First-principles data

Q: What does PW91 give for PtNi<sub>3</sub>Ge<sub>4</sub> (space group Pm) (-1% biaxial strain in the (100) plane)?
A: The density of states within about 0.2 eV of the Fermi level is 0.344 states/eV per atom.